DFT results

| crystal | symmetry | theory | remark | mixing enthalpy with respect to Fm-3m Ba2ZrTaO6 and Fm-3m Sr2ZrTaO6 [meV atom⁻¹] |
|---|---|---|---|---|
| TaZrSrBaO6 | #216 | MACE-MPA-0 (machine-learned potential) | doubtful: the cell and its end members may not have kept one structure | 3.451 |